{"formula": "Si", "sg": "Fd-3m", "case": "in shear on (001) along [100], other stresses relaxed", "xc": "DFT (PBEsol)", "remark": "not checked against measurements; in r2SCAN an instability sets in before the peak", "critical engineering shear strain at the stress peak [%]": 22.3}
{"formula": "RuAl", "sg": "Pm-3m", "case": "in shear on (112) along [-1-11], other stresses relaxed", "xc": "DFT (PBEsol)", "remark": "not checked against measurements; in r2SCAN an instability sets in before the peak", "critical engineering shear strain at the stress peak [%]": 22.2}
{"formula": "Fe", "sg": "Im-3m", "case": "in shear on (001) along [100], other stresses relaxed", "xc": "DFT (PBEsol)", "remark": "not checked against measurements; functionals differ widely for this metal", "critical engineering shear strain at the stress peak [%]": 18.4}
{"formula": "LiNbO3", "sg": "R3c", "case": "LiNbO3-type structure, in shear on (01-12) along [01-1-1], other stresses relaxed", "xc": "DFT (PBEsol)", "remark": "not checked against measurements; the functionals may not fail in the same way", "critical engineering shear strain at the stress peak [%]": 15.8}
{"formula": "C", "sg": "Fd-3m", "case": "in shear on (001) along [110], other stresses relaxed", "xc": "DFT (PBEsol)", "remark": "not checked against measurements; in r2SCAN an instability sets in before the peak", "critical engineering shear strain at the stress peak [%]": 22}
{"formula": "SrTiO3", "sg": "Pm-3m", "case": "cubic perovskite structure, in shear on (001) along [110], other stresses relaxed", "xc": "RPBE", "remark": "not checked against measurements; in r2SCAN the structure is unstable, or nearly so, even before it's strained; earlier instabilities weren't tested", "critical engineering shear strain at the stress peak [%]": 31.5}
{"formula": "Ag", "sg": "Fm-3m", "case": "in shear on (110) along [1-10], other stresses relaxed", "xc": "DFT (r2SCAN)", "remark": "not checked against measurements; so low a stress is rough, and there may be a later peak", "critical engineering shear strain at the stress peak [%]": 14}
{"formula": "ZrB2", "sg": "P6/mmm", "case": "AlB2-type structure, in shear on (11-20) along [0001], other stresses relaxed", "xc": "RPBE", "remark": "not checked against measurements; in r2SCAN an instability sets in before the peak", "critical engineering shear strain at the stress peak [%]": 28}
{"formula": "MoSi2", "sg": "I4/mmm", "case": "C11b structure, in shear on (010) along [100], other stresses relaxed", "xc": "DFT (PBEsol)", "remark": "not checked against measurements; in r2SCAN an instability sets in before the peak", "critical engineering shear strain at the stress peak [%]": 28}
{"formula": "W", "sg": "Im-3m", "case": "in shear on (110) along [1-10], other stresses relaxed", "xc": "DFT (PBEsol)", "remark": "not checked against measurements", "critical engineering shear strain at the stress peak [%]": 16.5}
{"formula": "Ir", "sg": "Fm-3m", "case": "in shear on (001) along [100], other stresses relaxed", "xc": "RPBE", "remark": "not checked against measurements; in r2SCAN an instability sets in before the peak", "critical engineering shear strain at the stress peak [%]": 14}
{"formula": "ZrO2", "sg": "P4_2/nmc", "case": "tetragonal structure, in shear on (010) along [100], other stresses relaxed", "xc": "DFT (PBEsol)", "remark": "not checked against measurements; in r2SCAN an instability sets in before the peak", "critical engineering shear strain at the stress peak [%]": 19.8}